First-principles data

| formula | space group | functional | ΔEf [eV atom⁻¹] |
|---|---|---|---|
| K5HCl4 | R-3m | HSE06 hybrid DFT | -1.7 |
| Cu₂ZrSe₂Te | Imm2 | DFT (PBEsol) | -0.4 |